Computed values

crystal	symmetry	case	method	remark	result
a-SiO₂ surface at a coverage of 4.1 F atoms per nm²	-	band of the antisymmetric Si-F stretch of F bonded to Si (one mode per cell), 1.5 nm² cell	rev-vdW-DF2	not checked against measurements; one small patch, and a learned potential made the glass	IR band intensity per simulation cell (electric field along the surface normal) 75 km/mol
LaPt	Cmcm	(100) top surface, current along [001], single crystal with fully diffuse surfaces	r2SCAN + a Boltzmann size-effect model	not checked against measurements; its bulk resistivity comes from a calculation that missed its lab check	295 K resistivity of a 5 nm-thick film 19.7 micro-ohm cm; 295 K resistivity of a 10 nm-thick film 17.0 micro-ohm cm; 295 K resistivity of a 20 nm-thick film 15.6 micro-ohm cm
decomposition of adsorbed SiFCH₃ to adsorbed SiCH₃ and adsorbed F on the silicon-terminated (101̄1) face of hexagonal MoSi₂	-	-	optB88-vdW//rev-vdW-DF2	not checked against measurements	ΔE_rxn (species adsorbed separately) -0.05 eV
a-InGaZnO (In:Ga:Zn = 2:2:1)	-	14 Zn atoms, defect-free, quenched sample 8	LAK on r2SCAN geometries	such values missed their lab check; a learned potential made the glass	mean absolute ⁶⁷Zn quadrupolar coupling constant C_Q over all sites 22.0 MHz; mean absolute value of C_Q (e²qQ/h) for ⁶⁷Zn in the 11 ZnO4 polyhedra 21.6 MHz; mean absolute value of C_Q (e²qQ/h) for ⁶⁷Zn in the 3 ZnO5 polyhedra 23.5 MHz
amorphous In-Ga-Zn oxide (In:Ga:Zn = 2:3:1)	-	O atom (bonded to 2 In and 1 Ga at 1.84 to 2.11 Å), defect-free, quenched sample 1	r2SCAN	such values missed their lab check; a learned potential made the glass	oxygen-17 quadrupolar coupling C_Q 5.65 MHz; EFG asymmetry parameter η 0.35
free-standing (0001) film of 8 cation layers cut from layered hexagonal (P63/mmc) AlN	-	indexed on a 3.3 × 3.3 × 4.1 Å cell, bare	HSE06 on r2SCAN+rVV10 geometries	this method missed its lab check; the k-mesh can miss a band edge	IE from the bulk valence band edge (two-face mean) 5.46 eV
bilayer-stepped 4H-SiC(0001̄):H surface	-	reaction NH3(g) + H* → NH2* + H2(g) (exchange with a surface group; the two bonds swap partners) at a surface Si atom at a step's edge, 2.62 nm² cell	HSE06-D3(BJ)//r2SCAN+rVV10	not checked against measurements	transition-state energy relative to the adsorbed state 2.61 eV; transition-state energy relative to the separated reactants 2.37 eV; Ea,rev (from adsorbed products) 2.76 eV; overall reaction barrier, maximum energy rise from any state to a subsequent state, including product desorption 2.61 eV
atomic Al adlayer on Rh(111)	-	1.01 nm² cell	r2SCAN+rVV10//rev-vdW-DF2	not checked against measurements; lies above a mixture of thinner and denser layers in rev-vdW-DF2; the slab's lower magnetic state isn't used	E_f per adsorbate at 4.0 nm⁻² (average, referenced to bulk Al) -1.21 eV; E_f per adsorbate at 6.0 nm⁻² (average, referenced to bulk Al) -1.28 eV
monoclinic hafnium(IV) oxide	-	Sn-N pair (Sn_Hf–Nᵢ), charge +1, C1 symmetry, local vibrational mode: the only one	PBEsol at r2SCAN's lattice	its lab check passed, but had no case like this	mode frequency (harmonic) 880 cm-1
shorted capacitor of wurtzite Al0.67Sc0.33N (0001) on Ti-ended TiN(111) and under Al(111)	-	8 cation planes thick, ordered alloy with zigzag chains of the rarer cation, rock-salt TiN and fcc Al strained to fit the film, abrupt single-domain model	RPBE on r2SCAN+rVV10 geometries	not checked against measurements; the bottom electrode is strained by up to 5.6%; an electrode reconstructed; such voltages were far off in lab checks, mostly with the wrong sign	built-in potential difference at zero D field (electron SBH, top minus bottom) -0.10 V
H-covered Si(001)-2×1, strained by +1.5% in its plane	-	reaction GeH4(g) + H* → GeH3* + H2(g) (exchange with a surface group; the molecule's Ge atom gives one of its own H atoms to the leaving group, and takes the surface's) at a surface Si atom, 2.44 nm² cell	rev-vdW-DF2//r2SCAN+rVV10	not checked against measurements; a lower path may exist	transition-state energy relative to the adsorbed state 2.00 eV; transition-state energy relative to the separated reactants 1.79 eV; Ea,rev (from adsorbed products) 2.18 eV; overall reaction barrier, maximum energy rise from any state to a subsequent state, including product desorption 2.00 eV
gaseous Ru(PF3)3	-	-	PBE0-D3(BJ)	a ground state's spin is unsure	shortest Ru-P distance, centre to ligand 2.097 angstrom; longest Ru–P distance from central atom to ligand 2.191 angstrom; intrinsic atomic orbital charge on the central Ru -0.34 e; central-atom Ru charge from Bader charge analysis -0.03 e
amorphous In-Ga-Zn oxide (In:Ga:Zn = 5:1:6)	-	Zn atom (bonded to 4 O at 1.93 to 2.01 Å) (the lower in coupling of 2 such), defect-free, quenched sample 1	r2SCAN with semicore states	such values missed their lab check; a learned potential made the glass	zinc-67 quadrupolar coupling C_Q -11.4 MHz
C	Fd-3m	interstitial W, neutral	PBEsol (partly with r2SCAN force constants) + T-matrix and Boltzmann transport	the same calculation in r2SCAN missed its lab check; from a small supercell, whose images affect the defect strongly	threshold defect concentration (10% decrease in lattice thermal conductivity κ_lat, 300 K) 7.6e+17 per cm³; threshold defect concentration (50% decrease in lattice thermal conductivity κ_lat, 300 K) 1.2e+19 per cm³
bare TiN(100)	-	trimethylindium adsorbed, 1.16 nm² cell	RPBE//r2SCAN+rVV10	not checked against measurements	non-dissociative adsorption energy (negative if bound) 0.17 eV
a-InGaZnO (In:Ga:Zn = 1:1:4)	-	O atom (of a hydroxyl; neighbours Zn at 1.98 Å (which has 4 O), In at 2.06 Å (5 O); H at 0.985 Å; 0.99 Å from the defect) at interstitial H (charge +1; as a hydroxyl; nearest metals Zn at 2.3 Å, Ga at 2.5 Å, Zn at 2.5 Å, In at 2.6 Å and Zn at 2.9 Å), 1 eV broadening, energy scale calibrated to ZnO's measured peak	r2SCAN with half a core hole	such values missed their lab check; a learned potential made the glass; includes a lasting rearrangement of the glass	O K-edge absorption onset at a cross section of 0.25 Mb 532.80 eV; absorption-weighted mean photon energy ⟨E⟩ at the O K edge from 528 to 548 eV 540.06 eV; location of the 1st of 2 maxima in the O K-edge absorption cross-section 535.2 eV; E_peak (O K-edge XAS, 2nd of 2 peaks) 540.4 eV
L21 Cu₂ScAl	-	(111) top surface, current along [10-1], single crystal with fully diffuse surfaces	r2SCAN + a Boltzmann size-effect model	not checked against measurements; its bulk resistivity comes from a calculation that missed its lab check	resistivity of a 5 nm wide square wire at 295 K 42.9 micro-ohm cm; resistivity of a 10 nm wide square wire at 295 K 27.7 micro-ohm cm; resistivity of a 20 nm wide square wire at 295 K 20.1 micro-ohm cm
α-AlF₃(011̄2) decorated with a single added AlF₃ unit	-	reaction Al(py)* + 3 F* → AlF3(py)(g) (py = pyridine) at the added Al atom (originally bonded to 5 F), 1.92 nm² cell	HSE06-D3(BJ)//r2SCAN+rVV10	not checked against measurements; a state may be metastable	desorption energy of the etching product 2.40 eV
6-cation-layer unsupported (110) slab of anatase TiO₂ (space group I41/amd)	-	bare	HSE06 on r2SCAN+rVV10 geometries	not checked against measurements; these methods wrongly put other TiO2 phases below rutile	energy relative to bulk rutile (P42/mnm) 528.1 meV per cation; relative energy of the corresponding bulk phase (bulk rutile, P42/mnm, taken as zero) -91.7 meV per cation
a free-standing (011) film of 10 cation layers cut from monoclinic (P21/c) Hf0.5Zr0.5O2	-	Hf and Zr in alternate planes, bare	r2SCAN+rVV10	not checked against measurements	surface energy σ (mean of both faces) 1.9 J/m^2; relative energy with the bulk monoclinic (P21/c) phase set to zero 443.4 meV per cation; unsigned vacuum potential jump ΔV_vac between opposite faces 0.02 eV
aqueous cleavage of the Si-O bond of SiF-O at a corner of the cage Si4O6, whose other corners bear H (a cluster model of SiO2) by OH⁻	-	3 further explicit waters, etchant at 1 mol/L, associative path	ωB97M-V/SMD//B3LYP-D4	this method missed its lab check	contribution of the gas-phase electronic energy to Δ‡G at T = 25 °C -42.5 kJ/mol; solvation contribution to the Gibbs free energy of activation (implicit solvent, 25 °C) 21.2 kJ/mol; zero-point component ΔE_ZPE of the Gibbs activation energy at 25 °C 7.0 kJ/mol; thermal enthalpy correction to ΔG‡ (excluding ZPE) at 25 °C 0.0 kJ/mol; entropic barrier −TΔS‡ at 25 °C 53.0 kJ/mol
monoclinic indium gallium zinc oxide	P2/m	F-F pair (F_O–Fᵢ), Ga and Zn ordered in rows, charge +1, spin 1/2, on the O site with 2 Ga and 2 Zn at a mean 1.99 Å, about C1 symmetry, nucleus: Zn with 5 O at 1.96 to 2.13 Å, 2.13 Å from the atom with the most spin	PBEsol on HSE06 geometries	-	zinc-67 nuclear quadrupole coupling constant (NQCC) -10.3 MHz; net spin within the atom's Voronoi cell 0.015 electrons
beta-trisilicon tetranitride	-	substitutional As impurity at the N site, charge -1, spin 1/2, on the N site with 3 Si at a mean 1.74 Å, about C1 symmetry, nucleus: N with 3 Si at 1.71 to 1.76 Å, 1.76 Å from the atom with the most spin	PBEsol on HSE06 geometries	this charge is never the stable one; the sign means little, as η is near 1	e²Qq/h (¹⁴N) 1.35 MHz
monoclinic ZrO2	P21/c	Cu on Zr's site, charge 0, spin 1/2, about C1 symmetry, nucleus: Cu with 4 O at 1.81 to 1.89 Å, part of the defect, 3.07 Å from the atom with the most spin	DD-PBE0 on HSE06 geometries	not checked against measurements	CQ(⁶³Cu) 95.3 MHz